According to RPBE//rev-vdW-DF2, NH₂(ads) on Al₃Ti(110) with Al termination (remark: the same calculation in rev-vdW-DF2 missed its lab check) has a formation energy referenced to gas-phase NH₃ and H₂ of -0.69 eV.
According to scalar-relativistic MP2, a free pair of neutral xenon and lutetium atoms (lowest electronic state found, relative to the separate atoms) (remark: not checked against measurements) has an interaction potential at an internuclear distance of 0.4 Å of 8313.1 eV, an interaction potential at an internuclear distance of 0.8 Å of 747.6 eV, an interaction potential at an internuclear distance of 0.9 Å of 464.9 eV, an interaction potential at an internuclear distance of 1 Å of 302.2 eV, an interaction potential at an internuclear distance of 1.1 Å of 201.7 eV and an interaction potential at an internuclear distance of 1.2 Å of 136.2 eV.
According to rev-vdW-DF2, the elementary step *Al(acac)Cl₂ → *AlCl₂ + *acac on NiAl(110) (Al/Ni-terminated) (acac: acetylacetonate) has an Al-O bond length in the transition state (breaking bond) of 2.50 Å, a ν_imag of the transition state (magnitude, slab frozen) of 141 cm-1, a Q_ads^TS (Bader, net) of -0.67 e and a ZPE difference between transition state and initial state of -0.04 eV.
At the DFT-r2SCAN level, C on Si's site next to Sc on Si's site in 4H-SiC (P63mc) (4H polytype, charge 0, Cs symmetry) shows a smallest bond length r(C–C) in the defect center of 1.418 Å and a total magnetic moment (spin contribution) of 1 μ_B.
According to DFT-r2SCAN, an O atom (bonded to 1 In and 2 Ga; 3.22 Å from the defect) at interstitial H (charge +1; as a hydroxyl; nearest metals Ga at 2.4 Å, Ga at 2.5 Å, Ga at 2.6 Å, Ga at 2.6 Å and In at 2.7 Å) in amorphous indium gallium zinc oxide with an atomic ratio of In:Ga:Zn = 1:4:1 (remark: not checked against measurements; a learned potential made the glass; without the cell's charged background, about 0.2 eV higher per unit of positive charge; with the core hole its sign may differ) has an initial-state O 1s core-level shift (CLS) from the mean O binding energy in the defect-free film of 0.38 eV and an initial-state oxygen 1s core-electron binding energy minus that of the same atom without the defect of 0.09 eV.
At the DFT-r2SCAN level, Auᵢ in Si (net spin 1 μB at charge 0 and 0 μB at charge -1, in a metastable form at charge 0) (remark: one charge is never the lowest (negative U)) shows a mass-weighted atomic displacement between the relaxed 0 and -1 charge states of 36.28 amu^½ Å and a largest atomic displacement between the 0 and -1 charge states of 2.44 Å.
At the optB88-vdW//rev-vdW-DF2 level, the reaction Ru(C6H6)(chd)* → Ru(chd)* + C6H6* on Ru(0001) precovered with 7.5 O per nm² (1.59 nm² cell, chd: 1,3-cyclohexadiene) (remark: the same calculation in rev-vdW-DF2 missed its lab check on clean surfaces' barriers; DFT didn't follow the whole path; the saddle is mainly another motion than the bond's breaking) shows an activation energy from the adsorbed reactant of 1.11 eV.
At the r2SCAN+rVV10 level, one triplet O2 molecule in a-Al₂SiO₅ (at one cell's lowest site, centred 2.38 Å from the nearest atom of the undisturbed glass, closest contact O to Al 2.54 Å, at rest) (remark: a learned potential made the glass; bonds of the glass change; the search can miss sites where the gas takes an electron or reacts; counted from a lower form of the glass) shows a harmonic wavenumber ν̃ of the highest-frequency guest mode in a rigid glass matrix of 1580 cm-1, a harmonic vibrational frequency of the guest's 2nd highest mode with the glass atoms frozen of 230 cm-1, a 3rd highest harmonic frequency of the guest (host atoms fixed) of 220 cm-1, a guest harm. vib. freq. (4th highest, glass fixed) of 190 cm-1, a guest harm. vib. freq. (5th highest, glass fixed) of 120 cm-1 and a guest harm. vib. freq. (6th highest, glass fixed) of 90 cm-1.
According to scalar-relativistic r2SCAN, an isolated pair of neutral Sb and Ir atoms (lowest electronic state found, spin-unrestricted) has an excess of α over β electrons at an interatomic distance of 1 Å of 2, an excess of α over β electrons at an interatomic distance of 1.1 Å of 2, an excess of α over β electrons at an interatomic distance of 1.2 Å of 2, an excess of α over β electrons at an interatomic distance of 1.3 Å of 2, an excess of α over β electrons at an interatomic distance of 1.4 Å of 0.00 and an excess of α over β electrons at an interatomic distance of 1.5 Å of 0.00.
At the ωB97M-V//PBE0-D3(BJ) level, the gas-phase reaction Si(NH2)2(NMe2)2 → Si(NH2)2(NMe2) + NMe2 (remark: not checked against measurements) shows a bond strength as the dissociation enthalpy at T = 298 K of 420.2 kJ mol⁻¹, a ΔG (298 K, 1 bar) of 356 kJ mol⁻¹, a ΔG (500 K, 1 bar) of 312 kJ mol⁻¹ and a ΔG (700 K, 1 bar) of 269 kJ mol⁻¹.
According to B2GP-PLYP-D3(BJ)//ωB97X-D3(BJ), the gas-phase dissociative electron attachment e⁻ + ZnMe(OCH2CF3) → Zn(OCH2CF3)⁻ + CH3 (remark: not checked against measurements) has a thermochemical onset at 0 K of 1.12 eV.
At the PBE0-D3(BJ) level, the gas-phase reaction Ga(OiPr) → Ga(OH) + propene (remark: not checked against measurements) shows a ΔH(298 K) of reaction of 67.1 kJ mol⁻¹ and an entropy change of the reaction at 298 K and 1 bar of 159 J/(mol K).
At the PBE0-D3(BJ)//ωB97X-D3(BJ) level, the gas-phase dissociative electron attachment e⁻ + InCl2(OtBu) → InCl2 + OtBu⁻ (remark: not checked against measurements) shows a thermochemical onset at 0 K of 1.18 eV.
According to r2SCAN+rVV10, iPrOH adsorbed on TiN(111), with a full layer of NH in the places of the next N (coverage 1.08 per nm², intact) (remark: an idealized termination) has a net charge of the adsorbed species by Bader partitioning of -0.02 e and a work function change upon adsorption of 0.21 eV.
According to transition-state theory on rev-vdW-DF2//r2SCAN+rVV10, the reaction O-[C6H15Si]* + MoCl5 → O-MoCl4* + [C6H15Si]Cl at a full inhibitor layer of (tert-butyl)(dimethylamino)dimethylsilane (bound by SiMe2(tBu)(NMe2) + H* → SiC6H15* + C2H7N; 2.1 per nm²), less one molecule per cell, on a-SiO₂ slab with 4.1 surface OH per nm² (1.45 nm² cell, gas at 10 Pa) (remark: not checked against measurements; one patch of a glass that a learned potential made; the slab has a lower form; with estimated vibrations) has a decadic logarithm of the rate coefficient in s⁻¹ for reaction out of the adsorbed state at 400 °C of -0.3.
According to r2SCAN+rVV10//rev-vdW-DF2, scission of surface-bound CH₃OH into surface-bound CH₃ and OH on Ni(111) (remark: not checked against measurements) has a reaction energy at infinite separation of the adsorbed species of -1.07 eV.
According to r2SCAN-D4//ωB97X-D3(BJ), the gas-phase dissociative electron attachment e⁻ + SnH2Et → SnH2 + C2H5⁻ (remark: not checked against measurements) has a thermochemical onset at 0 K of 1.94 eV.
According to DFT-r2SCAN, H interstitial in amorphous In-Ga-O (In:Ga = 2:1) (180-atom sample no. 5) (remark: a learned potential made the glass; not checked against measurements) has an average relative energy across all O sites, with the most stable configuration found as zero, charge +1 of 0.82 eV and a standard deviation of the energy over all O sites, charge +1 of 0.41 eV.
According to scalar-relativistic r2SCAN, a free pair of neutral chromium and tin atoms (lowest electronic state found, spin-unrestricted) has a ⟨S²⟩ value at R = 0.7 Å of 0.00, a ⟨S²⟩ value at R = 0.8 Å of 0.00, a ⟨S²⟩ value at R = 0.9 Å of 0.08, a ⟨S²⟩ value at R = 1 Å of 1.11, a ⟨S²⟩ value at R = 1.1 Å of 0.85 and a ⟨S²⟩ value at R = 1.2 Å of 2.68.
According to transition-state theory on HSE06-D3(BJ)//r2SCAN+rVV10, the reaction N-H* + Ru(acac)3 → N-Ru(acac)2* + Hacac (Ru(acac)3 = tris(acetylacetonato)ruthenium) on AlN(0001) surface terminated by NH₂ on three quarters of the top Al and by NH₃ on the remaining quarter (1.00 nm² cell, gas at 10 Pa) (remark: r2SCAN+rVV10 missed its lab check on sticking probabilities; a higher saddle may lie on the way; crowded by its periodic images; the polar slab has an unscreened field) has a log10 of the net turnover frequency in s⁻¹ at 150 °C, neglecting competing reactions of -11.0, a log10 of the net turnover frequency in s⁻¹ at 250 °C, neglecting competing reactions of -9.8, a log10 of the net turnover frequency in s⁻¹ at 350 °C, neglecting competing reactions of -8.9 and a log10 of the net turnover frequency in s⁻¹ at 450 °C, neglecting competing reactions of -8.3.
According to DFT-r2SCAN, a Ga atom (neighbours O at 1.80, 1.82, 1.85 and 1.93 Å; nearest metal In at 2.97 Å) in amorphous In-Ga-Zn oxide (In:Ga:Zn = 2:2:1) (defect-free, quenched sample 1) (remark: not checked against measurements; a learned potential made the glass) has an initial-state Ga 1s core-level shift (CLS) from the mean Ga binding energy in the defect-free film of -0.05 eV.
According to harmonic transition-state theory on r2SCAN+rVV10//rev-vdW-DF2, MoF₆(ads) → MoF₅(ads) + F(ads) on Mo(110) at a F precoverage of 10.7 nm⁻² (1.12 nm² cell) (remark: the same calculation in rev-vdW-DF2 missed its lab check on clean surfaces' barriers; the layer rearranges into a higher form than its reference, and a lower one may exist; the layer has a lower arrangement that the search missed; DFT didn't follow the whole path; may be too fast, as any rise to the separated fragments isn't counted) has a decadic logarithm of the forward rate coefficient in s⁻¹ at 200 °C of 10.1, a decadic logarithm of the forward rate coefficient in s⁻¹ at 300 °C of 10.4 and a decadic logarithm of the forward rate coefficient in s⁻¹ at 400 °C of 10.7.
At the r2SCAN+rVV10//rev-vdW-DF2 level, *SiHCl₃ → *SiCl₃ + *H over Rh(211) (remark: the same calculation in rev-vdW-DF2 missed its lab check; it probably has a faster way to split; the slab's lower magnetic state isn't used; further bonds break past the saddle) shows an activation energy from the adsorbed reactant of 0.09 eV and an energy of the activated complex relative to the reactant in the gas phase of -1.06 eV.
At the r2SCAN+rVV10 level, a polar o-phase (Pca21) ZrO₂ (010) film with 4 layers of metal ions and vacuum on both sides (polar axis c, in-plane lattice relaxed, with areas as cut, bare) (remark: not checked against measurements) shows an avg. bond length of surface O (CN = 2) of 1.98 Å, an average q_Bader of surface O bound to 2 cations of -1.22 e, an avg. bond length of surface O (CN = 4) of 2.24 Å and an average q_Bader of surface O bound to 4 cations of -1.38 e.
According to HSE06 ΔSCF on r2SCAN+rVV10 geometries, a surface Ga atom (bonded to 3 N; 0.5 Å below the surface's top heavy atom; one of 3 alike) of GaN(0001), with H on three in four of the top Ga atoms (remark: its lab check passed, but had no case like this; the slab has an unscreened polarization field; the slab's own field lowers the top's lines by roughly 0.2 eV against the substrate's) has a XPS chemical shift of Ga 2p3/2 from the substrate component of 0.70 eV.
At the rev-vdW-DF2 level, CH₃C(CH₂)NCCH₃(ads) → CH₃CNC(CH₂)CH₂(ads) + H(ads) on Al-terminated θ-phase CuAl₂(001) shows a C-H bond length in the transition state (breaking bond) of 1.79 Å, a ν_imag of the transition state (magnitude, slab frozen) of 840 cm-1, a Q_ads^TS (Bader, net) of -2.93 e and a ZPE difference between transition state and initial state of -0.20 eV.
At the PBEsol (partly with r2SCAN force constants) + T-matrix and Boltzmann transport level, O_C in cubic diamond (C) (charge +1, 1 unpaired electron, no free-carrier scattering, 1e20 defects/cm³) (remark: the same calculation in r2SCAN missed its lab check on dopants that give free carriers; leaves out scattering by the defect's spin or reorientation; from a small supercell, whose images affect the defect strongly) shows a phonon thermal conductivity at 300 K with the defect's mass mismatch but unchanged force constants of 1990 W m-1 K-1 and a κ_lat at 300 K with the defect modeled as a pure force-constant perturbation of 899 W m-1 K-1.
According to DFT-r2SCAN, an In atom (neighbours O at 2.15, 2.21, 2.22 and 2.25 Å; H at 2.09 Å; nearest metal Zn at 2.97 Å; 1.85 Å from the defect) with the most spin in its sphere at an O vacancy holding one H (charge 0; as H on metal; the missing O was bonded to 1 In, 1 Ga and 1 Zn; nearest metals In at 1.9 Å, Zn at 2.0 Å, Ga at 2.3 Å, In at 2.8 Å and In at 3.5 Å) in amorphous InGaZnO₄ (remark: a learned potential made the glass; it may ionize in a larger cell; this form is never the stable one in HSE06) has a s-orbital spin population in the atom's PAW sphere of 0.101 electrons, a p-orbital spin population in the atom's PAW sphere of 0.045 electrons and a d contribution to the atomic spin moment inside the PAW sphere of 0.006 electrons.
At the DFT-r2SCAN level, the 90-degree asymmetric boundary joining the (1 0 3̄) and (5̄ 3 6) faces of two Os₂Al₃-type Ru₂Al₃ grains (remark: not checked against measurements) shows an excess energy of the grain boundary per unit area of 1.67 J m⁻².
At the HSE06 on r2SCAN geometries level, an O atom (neighbours Zn at 1.92 Å (which has 4 O), Zn at 1.97 Å (4 O), Zn at 1.97 Å (4 O); 2.54 Å from the defect) at interstitial H (charge 0; as H on metal; nearest metals Zn at 1.8 Å, Zn at 1.8 Å, Zn at 2.0 Å, Zn at 2.6 Å and Ga at 2.8 Å) in amorphous gallium zinc oxide with an atomic Ga:Zn ratio of 1:2 (remark: a learned potential made the glass; the structure isn't a minimum in HSE06; this form is never the stable one in HSE06) shows an isotropic ¹⁷O hyperfine constant a_iso of -17.8 MHz, a principal value of A(¹⁷O) with the smallest magnitude of 12.1 MHz, a ¹⁷O hyperfine principal value (intermediate in magnitude) of 12.9 MHz and a ¹⁷O hyperfine principal value (largest in magnitude) of -78.5 MHz.
At the ωB97M-V//ωB97X-D3(BJ) level, gaseous NiCp(allyl) (name: (allyl)(cyclopentadienyl)nickel) shows a Ni-centred 3d character of the orbital holding the additional electron in the structurally relaxed anion of 50 %, a C-centred 2p character of the orbital holding the additional electron in the structurally relaxed anion of 47 % and an RMS orbital radius of the additional electron in the relaxed negative ion of 1.9 Å.
At the DFT-r2SCAN level, vacancy-assisted diffusion of substitutional carbon on oxygen sites in β-Ga₂O₃ (C2/m, no. 12) (path: the lowest for long-range travel along one line, charge 0) (remark: a rival form or path lies close; not checked against measurements) shows an activation volume for migration (positive when the barrier increases with pressure) of -9.2 Å3, a biaxial strain sensitivity of the activation energy for migration, (001) plane, tension positive of 358 meV/% and a strain coefficient of the migration energy under uniaxial tension along [100] of 293 meV/%.